First-principles data

gas-phase dissociative ionization e⁻ + AsH2(SMe) → AsH2 + SMe⁺ + 2 e⁻ by PBE0-D3(BJ)//ωB97X-D3(BJ) (remark: not checked against measurements) => thermochemical threshold at 0 K 11.56 eV
α-gallium nitride, nickel on the gallium site (Ni_Ga), charge -1, spin 1, about C1 symmetry, nucleus: Ga with 4 N at 1.90 to 1.96 Å, 3.15 Å from the atom with the most spin by DD-PBE0 on HSE06 geometries (remark: the isotropic part lacks core polarization) => ⁶⁹Ga isotropic hyperfine coupling 14.7 MHz, dipolar hyperfine coupling T(⁶⁹Ga) (A∥ = A_iso + 2T) 0.96 MHz
Br atom loss from gaseous VOBr3 to form VOBr2 by CCSD(T)//ωB97X-D3(BJ) (remark: not checked against measurements; some of this molecule's thresholds have a large triples correction) => bond dissociation energy at 0 K 2.87 eV
4H-silicon carbide [P63mc], indium on the carbon site (In_C), 4H polytype, hexagonal (h) C site, charge +2, 3 unpaired electrons, no free-carrier scattering, 1e20 defects/cm³, averaged over directions by PBEsol (partly with r2SCAN force constants) + T-matrix and Boltzmann transport (remark: the same calculation in r2SCAN missed its lab check on dopants that give free carriers; the defect's scattering is probably a little low; leaves out scattering by the defect's spin or reorientation; from a small supercell, whose images affect the defect strongly) => lattice thermal conductivity at room temperature with defect scattering from force-constant changes only 196 W m⁻¹ K⁻¹
surface reaction CH2CHCHCH2* + O* ⟶ CH2CHCHCH* + OH* on the Ru(10-15) slab by RPBE//rev-vdW-DF2 (remark: not checked against measurements) => Δ_rE for separately adsorbed species 1.01 eV
bare Ir(111), reaction Pt(MeCp)Me3 → C9H15Pt* + H* (dissociative adsorption), 1.02 nm² cell by RPBE//r2SCAN+rVV10 (remark: r2SCAN+rVV10 missed its lab check on barriers) => E_a (relative to the adsorbed state) 1.07 eV, E_TS − E(separated reactants) 1.52 eV, reverse activation barrier E_a(rev) 0.89 eV, energetic span of the reaction path (largest rise from any state to a later one) 1.52 eV
Al3Ta (tantalum trialuminide) [I4/mmm], 0.2 at.% excess Al, D022 structure by r2SCAN + dilute-defect thermodynamics (remark: this method missed its lab check on diffusion in compounds) => Q_eff for basal-plane diffusion via Al vacancies at 300 °C, E_f + E_m 3.34 eV, apparent basal-plane diffusion activation energy at 300 °C, Al antisite–vacancy complex mechanism, formation plus migration 5.34 eV, apparent basal-plane diffusion activation energy at 300 °C, Ta antisite–vacancy complex mechanism, formation plus migration 6.68 eV, Q_eff (E_f + E_m) for diffusion via Al interstitials, ⊥ c, 300 °C 4.86 eV, Q_eff (E_f + E_m) for diffusion via Ta interstitials, ⊥ c, 300 °C 9.24 eV
gas-phase electron-impact dissociative ionization SnH(CF3) + e⁻ → H⁺ + Sn(CF3) + 2e⁻ by r2SCAN-D4//ωB97X-D3(BJ) (remark: not checked against measurements) => thermochemical threshold at 0 K 16.14 eV
bare Co(0001) slab, bis(ethylcyclopentadienyl)ruthenium adsorbed on a full inhibitor layer of butanal (bound by butanal → C4H7O* + ½ H2; 6.1 per nm²), 1.47 nm² cell, gas at 10 Pa by transition-state theory on rev-vdW-DF2//r2SCAN+rVV10 (remark: not checked against measurements; with estimated vibrations) => base-10 logarithm of the equilibrium fractional coverage of the intact adsorbate at 250 °C, without reactions -10.8
β-Si3N4 (0001) facet capped with 6.0 F and 6.0 NH per nm² and further modified by swapping out single N atoms for 3 F each at a density of 2.0 swaps per nm², reaction N(surface) + 3 HF(g) → 3 F(surface) + NH3(g), 1.50 nm² cell by rev-vdW-DF2//r2SCAN+rVV10 (remark: not checked against measurements; a rebuilt layer, which a real surface needn't reach) => integral reaction energy at this coverage, averaged from zero coverage -2.30 eV, mean energy of reaction for raising the coverage from 1.3 per nm² to this value -2.77 eV
wurtzite AlN co-doped with Be (8.33% of cation sites) and Si (8.33% of cation sites), stress-free, one quasi-random Al40Be4Si4N48 cell, single domain by HSE06 (remark: the same calculation in r2SCAN+rVV10 missed its lab check) => d33 5.0 pm/V, d31 -2.0 pm/V, d15 -2.1 pm/V, d33,f piezo coefficient of a clamped thin film (c-axis direction) 3.85 pm/V
the Ru adatom on Si-terminated CsCl-type RuSi(111), ideal cut, lowest-energy termination by RPBE (remark: not checked against measurements; this ideal face wouldn't be stable in equilibrium) => effective formation energy at 300 °C relative to the stoichiometric bulk crystal 1.02 eV
cyclo[CH2CH2CH2CH2CH2CH]* + * → cyclo[CH2CH2CH2CH2CHCH]* + H* on TiN(100) (N/Ti-terminated) by rev-vdW-DF2 => d(C–H) at the transition state for the bond being cleaved 1.74 Å, rigid-slab imaginary frequency at the first-order saddle point, given as a positive number 601 1/cm, net QTAIM charge on the adsorbate in the transition state -0.51 e, ΔZPE‡ (forward) -0.16 eV
amorphous indium gallium zinc oxide with an atomic ratio of In:Ga:Zn = 2:2:1, In atom (neighbours O at 2.11, 2.15, 2.16, 2.18 and 2.18 Å; nearest metal Ga at 3.06 Å), defect-free, quenched sample 2 by r2SCAN ΔSCF (remark: not checked against measurements; a learned potential made the glass) => core-electron binding energy shift ΔCEBE of In 3d from the In mean in the defect-free film 0.36 eV
amorphous oxide of In and Zn in the atomic ratio 1:5, O atom (neighbours Zn at 1.97 Å (which has 4 O), Zn at 2.05 Å (4 O), Zn at 2.07 Å (4 O), In at 2.18 Å (3 O); 2.74 Å from the defect) at an O vacancy holding one H (charge 0; as H on metal; the missing O was bonded to 1 In and 2 Zn; nearest metals In at 1.7 Å, Zn at 2.2 Å, Zn at 2.5 Å, Zn at 2.6 Å and Zn at 3.1 Å) by LAK on r2SCAN geometries (remark: a learned potential made the glass; this form is never the stable one in HSE06) => site-projected s spin magnetisation (PAW sphere) 0.004 electrons, atomic p spin population (PAW sphere) 0.072 electrons
H-passivated Si(100)-2×1 with each dimer atom bonded to one H, reaction Si-H* + Hf(MeCp)2Me2 → Si-Hf(MeCp)2Me* + CH4 (Hf(MeCp)2Me2 = dimethylbis(methylcyclopentadienyl)hafnium), 1.18 nm² cell by rev-vdW-DF2//r2SCAN+rVV10 (remark: not checked against measurements) => reaction energy with the products still adsorbed, referenced to the separated reactants -1.28 eV, reaction energy to the fully separated products, referenced to the separated reactants -1.09 eV, energy cost of desorbing the volatile by-product 0.19 eV
amorphous In-Ga-Zn oxide (In:Ga:Zn = 5:1:3), hydroxyl's O at an O vacancy holding two H (charge +2) by HSE06 ΔSCF on r2SCAN geometries (remark: a learned potential made the glass; without the cell's charged background, about 0.2 eV higher per unit of positive charge; some sites include a lasting rearrangement of the glass) => average O 1s binding energy shift of 4 sites with respect to the O average in the defect-free film 1.44 eV, O 1s core-level binding energy shift relative to the O average in the defect-free film (minimum over 4 sites) 0.98 eV, XPS binding-energy shift of O 1s from the oxygen average in the defect-free film (highest value among 4 sites) 1.68 eV
2H-MoSe2 [P63/mmc], Zr on Mo's site by HSE06 (remark: less sure for a partly filled d or f shell) => transition level ε(1-/2-) measured from the VBM 0.71 eV, transition level ε(1-/2-) measured down from the CBM 0.70 eV
monoclinic P21/c HfO2 with 18.8% cation-site Sc doping and 4.69% of O sites vacant for charge compensation, stress-free, one quasi-random Hf26Sc6O61 cell by r2SCAN+rVV10 (remark: not checked against measurements; the polar phase is strongly distorted; a more distorted form of the stress-free polar phase is lower) => energy relative to the polar o-phase (Pca2_1) -44.7 meV per formula unit
amorphous oxide of Ga and Zn in the atomic ratio 5:1, O atom (bonded to 2 Ga and 1 Zn at 1.84 to 2.03 Å) (the lower in coupling of 2 such), defect-free, quenched sample 2 by r2SCAN with semicore states (remark: such values missed their lab check; a learned potential made the glass; the sign means little, as η is near 1) => electric quadrupole coupling constant C_Q of the O-17 nucleus -5.33 MHz
Al-doped polar orthorhombic Hf0.5Zr0.5O2 (Pca2₁) with Al on 6.25% of cation sites and charge-compensating vacancies on 1.56% of O sites, stress-free, one quasi-random Hf15Zr15Al2O63 cell by PBEsol (remark: not checked against measurements) => arithmetic mean of the Voigt and Reuss bulk moduli 192 GPa, VRH shear modulus 84 GPa
tetragonal P42/nmc HfO2 with La substituting 6.25% of the cation sites and charge-compensating vacancies on 1.56% of the O sites, clamped to the polar phase's (001) plane at -3% biaxial strain, in its own lowest orientation, one quasi-random Hf30La2O63 cell by r2SCAN+rVV10 (remark: the tetragonal cell is distorted, and is tetragonal only on average) => effective coordination of La atoms 8.1, average bond length l_av of La 2.433 Å, effective coordination of Hf atoms 6.7, average bond length l_av of Hf 2.115 Å, effective coordination of O atoms 3.4, average bond length l_av of O 2.124 Å
bulk HfF4 [C2/c], etch reaction HfF4(s) + CH4(g) → HfF3(CH3)(g) + HF(g) by RPBE//r2SCAN+rVV10 (remark: only r2SCAN+rVV10 has a lab check's verdict) => overall reaction energy, normalized per atom removed 2.68 eV
HfZrO4 (HZO) [P-1], silicon on the hafnium site (Si_Hf), an ordered alloy by HSE06 (remark: a charge may not be stable; the host's gap may be too narrow) => transition level ε(0/1-) measured from the VBM 4.76 eV, transition level ε(0/1-) measured down from the CBM 0.68 eV, transition level ε(1-/2-) measured from the VBM 4.92 eV, transition level ε(1-/2-) measured down from the CBM 0.53 eV
an O vacancy in a stack of amorphous HfO2 between TiN(001) electrodes with 5.2 more O per nm², 2.1 Å from the electrode's outer plane at interface 1, at a site bonded to 1 Hf + 1 Ti, 8.6×10¹³ per cm² by HSE06 (remark: one site in one model; only its sign was checked against measurements) => electron barrier shift (positive for an increase in effective work function) -0.26 eV
amorphous InGaZnO4, O atom (bonded to 1 In, 2 Ga and 1 Zn; 3.41 Å from the defect) at interstitial H (charge -1; as a hydroxyl; nearest metals Zn at 2.5 Å, Zn at 2.6 Å, In at 2.6 Å, In at 2.8 Å and Ga at 2.9 Å) by r2SCAN (remark: such values missed their lab check; a learned potential made the glass; metals trap two of the electrons, and in HSE06 such forms are almost never as stable as charge +1; includes a lasting rearrangement of the glass) => electric quadrupole coupling constant C_Q of the O-17 nucleus 2.29 MHz, asymmetry η_Q of the quadrupole coupling tensor 0.42
Sc-doped polar orthorhombic Hf0.75Zr0.25O2 (Pca2₁) with Sc on 6.25% of cation sites and charge-compensating vacancies on 1.56% of O sites, stress-free, one quasi-random Hf23Zr7Sc2O63 cell by r2SCAN+rVV10 => effective coordination of Sc atoms 6.2, average bond length l_av of Sc 2.137 Å, effective coordination of Hf atoms 6.7, average bond length l_av of Hf 2.127 Å, effective coordination of Zr atoms 6.7, average bond length l_av of Zr 2.145 Å
gas-phase ion-pair formation e⁻ + BH(OEt) → B(OEt)⁺ + H⁻ + e⁻ by B2GP-PLYP-D3(BJ)//ωB97X-D3(BJ) (remark: not checked against measurements) => thermochemical threshold at 0 K 10.49 eV
formation of solid molybdenum from MoF5(g) and 5/3 (CH3)3CNH2(g) with evolution of 5/3 CH3C(CH2)CH3(g), 5/6 N2(g) and 5 HF(g) by ωB97M(2) with measured sublimation enthalpies (remark: the same calculation in ωB97M-V missed its lab check) => reaction enthalpy at 298 K 1.51 eV
CH3CH2CH2CH2(a) → CH3CH2CH2CH(a) + H(a) on the W(110) facet by rev-vdW-DF2 (remark: not checked against measurements) => Δ_rE for separately adsorbed species -0.54 eV
NiAl(110) slab, initially bare, with H surface coverage of 8.7 atoms per square nanometre, reaction H(g) → H(surface), 0.92 nm² cell by rev-vdW-DF2//r2SCAN+rVV10 (remark: r2SCAN+rVV10 missed its lab check) => integral reaction energy at this coverage, averaged from zero coverage -2.66 eV
B4 zinc oxide, oxygen divacancy (Vac_O–Vac_O), charge +1, spin 1/2, about C1 symmetry, nucleus: Zn with 3 O at 1.94 to 1.95 Å, with the most spin by PBEsol on HSE06 geometries (remark: this charge is never the stable one) => ⁶⁷Zn electric quadrupole coupling e²qQ/h 40.1 MHz, atomic spin population (Voronoi partitioning) 0.152 electrons